DFT results

r²SCAN+U run on Cu1 Gd1 O3 (space group R3̄c) finished: saturation magnetic polarisation Js = 0.00 T, energy change from FM to the most stable non-FM ordering = -114 meV per magnetic atom
r²SCAN+U run on Fe23 O25 (space group P1̄) (remark: the magnetic order is undecided) finished: saturation magnetic polarisation Js = 0.09 T, energy change from FM to the most stable non-FM ordering = -38 meV per magnetic atom
r2SCAN meta-GGA run on Co1 Sn1 Y1 (space group Pnma) finished: saturation magnetic polarisation Js = 0.00 T, unsigned degree of spin polarisation at EF = 0.00 %, energy change from FM to the most stable non-FM ordering = -55 meV per magnetic atom
r2SCAN meta-GGA run on CaCu5-type ThCo₅ finished: saturation magnetic polarisation Js = 0.96 T, unsigned degree of spin polarisation at EF = 72 %; vs observed: saturation moment per atom = 0.783 μB (0 K)
r2SCAN meta-GGA run on Heusler Rh₂MnSn finished: saturation magnetic polarisation Js = 0.96 T, unsigned degree of spin polarisation at EF = 64 %, energy change from FM to the most stable non-FM ordering = 60 meV per magnetic atom; vs observed: saturation moment per atom = 0.775 μB (Heusler, 5 K)